DFT results

We ran PBEsol+SOC on LiNi2IO6 (R3, No. 146) and found that its maximum site-projected spin moment is 1.288 μB and its largest orbital moment magnitude on any atom is 0.107 μB.
We ran HSE06@PBE on the (001) scheelite-type BaWO4 surface (6.3 Å slab) and found that its ionisation energy is 7.94 eV.